Simulation summary

crystal; symmetry; case; method; remark; result
hydroxylated monoclinic ZrO2(-111) surface (4.5 bridging OH/nm²); -; "surface Zr atom (bonded to 6 O, and to S of the adsorbate; 1.6 Å below the adsorbate-free surface's top heavy atom) beside intact adsorbed HexSH, adsorbed at an areal density of 0.75/nm²"; r2SCAN on r2SCAN+rVV10 geometries; at best metastable, as a reacted form is lower; "ground-state Bader charge of Zr 2.62 e; Bader charge on Zr in the core-hole state, including the charge of the hole 2.66 e"
TiN(111)/orthorhombic Hf0.5Zr0.5O2/TiN(111) stack with 5.6 additional O atoms per nm²; -; "Zr atom (bonded to 6 O at 2.05 to 2.26 Å and 1 F at 2.25 Å; bonded to the added F; 3.0 Å into the orthorhombic Hf0.5Zr0.5O2 from the electrode's outer plane that the polarization points away from) at interstitial F (2.1 Å into the orthorhombic Hf0.5Zr0.5O2 from the electrode's outer plane that the polarization points away from) in a stack"; r²SCAN; "one small model of the interface; the oxide has a head-to-head domain wall"; "ground-state Bader charge of Zr 2.66 e; on-site electron population difference, core-hole state minus ground state, in bands within ~1 eV of EF 0.76"
alpha-aluminum(III) oxide; R-3c; hafnium–zirconium defect pair (Hf_Al–Zr_Al), charge -2, atom: Zr with 6 O at 2.13 to 2.26 Å, 1 Hf at 2.52 Å and 1 Al at 2.70 Å, part of the defect; r²SCAN; -; ground-state Bader charge of Zr 1.55 e